Simulation summary

Ni2Pd2RuPtSi3 in Amm2 | GGA-PBEsol | average distance between Ru and its 11 nearest neighbours: 2.665 Å